Crystal  Case  Method  Remark  Result
gaseous Zn(OH)(Me-amd)  name: (N,N'-dimethylacetamidinato)(hydroxo)zinc  ωB97M-V//ωB97X-D3(BJ)  the ion is at best metastable  Zn 4s share of the extra electron's orbital in the relaxed anion 45 %; O 2p share of the extra electron's orbital in the relaxed anion 7 %; N 2p share of the extra electron's orbital in the relaxed anion 6 %; share of the extra electron's orbital in the relaxed anion that lies outside the free atoms' occupied shells 35 %; root-mean-square radius of the extra electron's orbital in the relaxed anion 2.4 Å
gaseous ZnMe(CH2SiMe3)  name: methyl(trimethylsilylmethyl)zinc  ωB97M-V//ωB97X-D3(BJ)  more diffuse functions might bind the anion more; the ion is at best metastable  Zn 4s share of the extra electron's orbital in the relaxed anion 29 %; C 2p share of the extra electron's orbital in the relaxed anion 9 %; C 2s share of the extra electron's orbital in the relaxed anion 6 %; share of the extra electron's orbital in the relaxed anion that lies outside the free atoms' occupied shells 51 %; root-mean-square radius of the extra electron's orbital in the relaxed anion 3.2 Å
gaseous ZnEt(NHMe)  name: ethyl(methylamido)zinc  ωB97M-V//ωB97X-D3(BJ)  the ion is at best metastable  Zn 4s share of the extra electron's orbital in the relaxed anion 36 %; C 2p share of the extra electron's orbital in the relaxed anion 9 %; C 2s share of the extra electron's orbital in the relaxed anion 4 %; share of the extra electron's orbital in the relaxed anion that lies outside the free atoms' occupied shells 43 %; root-mean-square radius of the extra electron's orbital in the relaxed anion 2.6 Å
gaseous Zn(SH)2  name: bis(sulfanyl)zinc  ωB97M-V//ωB97X-D3(BJ)  -  Zn 4s share of the extra electron's orbital in the relaxed anion 49 %; S 3p share of the extra electron's orbital in the relaxed anion 24 %; share of the extra electron's orbital in the relaxed anion that lies outside the free atoms' occupied shells 24 %; root-mean-square radius of the extra electron's orbital in the relaxed anion 2.3 Å
gaseous ZnCl(OSiH3)  name: chloro(siloxo)zinc  ωB97M-V//ωB97X-D3(BJ)  -  Zn 4s share of the extra electron's orbital in the relaxed anion 59 %; Cl 3p share of the extra electron's orbital in the relaxed anion 12 %; O 2p share of the extra electron's orbital in the relaxed anion 5 %; share of the extra electron's orbital in the relaxed anion that lies outside the free atoms' occupied shells 18 %; root-mean-square radius of the extra electron's orbital in the relaxed anion 2.0 Å
gaseous ZnH(hmds)  name: (bis(trimethylsilyl)amido)hydridozinc  ωB97M-V//ωB97X-D3(BJ)  the ion is at best metastable  Zn 4s share of the extra electron's orbital in the relaxed anion 39 %; H 1s share of the extra electron's orbital in the relaxed anion 19 %; N 2p share of the extra electron's orbital in the relaxed anion 5 %; share of the extra electron's orbital in the relaxed anion that lies outside the free atoms' occupied shells 31 %; root-mean-square radius of the extra electron's orbital in the relaxed anion 2.2 Å
gaseous ZnH(vinyl)  name: hydrido(vinyl)zinc  ωB97M-V//ωB97X-D3(BJ)  more diffuse functions might bind the anion more; the ion is at best metastable  Zn 4s share of the extra electron's orbital in the relaxed anion 27 %; H 1s share of the extra electron's orbital in the relaxed anion 11 %; C 2p share of the extra electron's orbital in the relaxed anion 6 %; C 2s share of the extra electron's orbital in the relaxed anion 4 %; share of the extra electron's orbital in the relaxed anion that lies outside the free atoms' occupied shells 51 %; root-mean-square radius of the extra electron's orbital in the relaxed anion 2.6 Å
gaseous Zn(tBu)  name: (tert-butyl)zinc  ωB97M-V//ωB97X-D3(BJ)  -  Zn 4s share of the extra electron's orbital in the relaxed anion 36 %; C 2p share of the extra electron's orbital in the relaxed anion 31 %; H 1s share of the extra electron's orbital in the relaxed anion 8 %; C 2s share of the extra electron's orbital in the relaxed anion 6 %; share of the extra electron's orbital in the relaxed anion that lies outside the free atoms' occupied shells 18 %; root-mean-square radius of the extra electron's orbital in the relaxed anion 2.5 Å
gaseous ZnMe(SiMe3)  name: methyl(trimethylsilyl)zinc  ωB97M-V//ωB97X-D3(BJ)  the ion is at best metastable  Zn 4s share of the extra electron's orbital in the relaxed anion 24 %; Si 3p share of the extra electron's orbital in the relaxed anion 11 %; C 2p share of the extra electron's orbital in the relaxed anion 6 %; Si 3s share of the extra electron's orbital in the relaxed anion 5 %; share of the extra electron's orbital in the relaxed anion that lies outside the free atoms' occupied shells 49 %; root-mean-square radius of the extra electron's orbital in the relaxed anion 2.9 Å
gaseous ZnEt(NEt2)  name: (diethylamido)(ethyl)zinc  ωB97M-V//ωB97X-D3(BJ)  the ion is at best metastable  Zn 4s share of the extra electron's orbital in the relaxed anion 39 %; C 2p share of the extra electron's orbital in the relaxed anion 11 %; C 2s share of the extra electron's orbital in the relaxed anion 5 %; N 2p share of the extra electron's orbital in the relaxed anion 4 %; share of the extra electron's orbital in the relaxed anion that lies outside the free atoms' occupied shells 35 %; root-mean-square radius of the extra electron's orbital in the relaxed anion 2.5 Å
gaseous ZnH(OtBu)  name: (tert-butoxo)hydridozinc  ωB97M-V//ωB97X-D3(BJ)  the ion is at best metastable  Zn 4s share of the extra electron's orbital in the relaxed anion 41 %; H 1s share of the extra electron's orbital in the relaxed anion 20 %; share of the extra electron's orbital in the relaxed anion that lies outside the free atoms' occupied shells 33 %; root-mean-square radius of the extra electron's orbital in the relaxed anion 2.2 Å
gaseous ZnCl2(AsH3)  name: (arsine)dichlorozinc  ωB97M-V//ωB97X-D3(BJ)  -  Zn 4s share of the extra electron's orbital in the relaxed anion 57 %; Cl 3p share of the extra electron's orbital in the relaxed anion 20 %; share of the extra electron's orbital in the relaxed anion that lies outside the free atoms' occupied shells 17 %; root-mean-square radius of the extra electron's orbital in the relaxed anion 2.1 Å
gaseous ZnEt(OtBu)  name: (tert-butoxo)(ethyl)zinc  ωB97M-V//ωB97X-D3(BJ)  the ion is at best metastable  Zn 4s share of the extra electron's orbital in the relaxed anion 41 %; C 2p share of the extra electron's orbital in the relaxed anion 12 %; O 2p share of the extra electron's orbital in the relaxed anion 6 %; C 2s share of the extra electron's orbital in the relaxed anion 6 %; share of the extra electron's orbital in the relaxed anion that lies outside the free atoms' occupied shells 32 %; root-mean-square radius of the extra electron's orbital in the relaxed anion 2.4 Å
gaseous ZnMe(SMe)  name: (methanethiolato)(methyl)zinc  ωB97M-V//ωB97X-D3(BJ)  the ion is at best metastable  Zn 4s share of the extra electron's orbital in the relaxed anion 42 %; C 2p share of the extra electron's orbital in the relaxed anion 10 %; S 3p share of the extra electron's orbital in the relaxed anion 7 %; C 2s share of the extra electron's orbital in the relaxed anion 4 %; share of the extra electron's orbital in the relaxed anion that lies outside the free atoms' occupied shells 32 %; root-mean-square radius of the extra electron's orbital in the relaxed anion 2.4 Å
gaseous ZnEt  name: ethylzinc  ωB97M-V//ωB97X-D3(BJ)  -  Zn 4s share of the extra electron's orbital in the relaxed anion 46 %; C 2p share of the extra electron's orbital in the relaxed anion 27 %; C 2s share of the extra electron's orbital in the relaxed anion 6 %; share of the extra electron's orbital in the relaxed anion that lies outside the free atoms' occupied shells 18 %; root-mean-square radius of the extra electron's orbital in the relaxed anion 2.4 Å
gaseous ZnCl(Me-amd)  name: chloro(N,N'-dimethylacetamidinato)zinc  ωB97M-V//ωB97X-D3(BJ)  -  Zn 4s share of the extra electron's orbital in the relaxed anion 53 %; Cl 3p share of the extra electron's orbital in the relaxed anion 8 %; N 2p share of the extra electron's orbital in the relaxed anion 8 %; share of the extra electron's orbital in the relaxed anion that lies outside the free atoms' occupied shells 25 %; root-mean-square radius of the extra electron's orbital in the relaxed anion 2.2 Å
gaseous Zn(NCO)2  name: bis(isocyanato)zinc  ωB97M-V//ωB97X-D3(BJ)  -  Zn 4s share of the extra electron's orbital in the relaxed anion 60 %; N 2p share of the extra electron's orbital in the relaxed anion 8 %; N 2s share of the extra electron's orbital in the relaxed anion 7 %; share of the extra electron's orbital in the relaxed anion that lies outside the free atoms' occupied shells 20 %; root-mean-square radius of the extra electron's orbital in the relaxed anion 2.0 Å
gaseous ZnMe(OAc)  name: (acetato)(methyl)zinc  ωB97M-V//ωB97X-D3(BJ)  the ion is at best metastable  Zn 4s share of the extra electron's orbital in the relaxed anion 47 %; C 2p share of the extra electron's orbital in the relaxed anion 12 %; C 2s share of the extra electron's orbital in the relaxed anion 5 %; O 2p share of the extra electron's orbital in the relaxed anion 4 %; share of the extra electron's orbital in the relaxed anion that lies outside the free atoms' occupied shells 30 %; root-mean-square radius of the extra electron's orbital in the relaxed anion 2.3 Å
gaseous ZnH(CF3)  name: hydrido(trifluoromethyl)zinc  ωB97M-V//ωB97X-D3(BJ)  -  Zn 4s share of the extra electron's orbital in the relaxed anion 36 %; H 1s share of the extra electron's orbital in the relaxed anion 16 %; C 2p share of the extra electron's orbital in the relaxed anion 6 %; C 2s share of the extra electron's orbital in the relaxed anion 5 %; share of the extra electron's orbital in the relaxed anion that lies outside the free atoms' occupied shells 36 %; root-mean-square radius of the extra electron's orbital in the relaxed anion 2.1 Å
gaseous ZnH(NHtBu)  name: (tert-butylamido)hydridozinc  ωB97M-V//ωB97X-D3(BJ)  the ion is at best metastable  Zn 4s share of the extra electron's orbital in the relaxed anion 33 %; H 1s share of the extra electron's orbital in the relaxed anion 15 %; share of the extra electron's orbital in the relaxed anion that lies outside the free atoms' occupied shells 44 %; root-mean-square radius of the extra electron's orbital in the relaxed anion 2.5 Å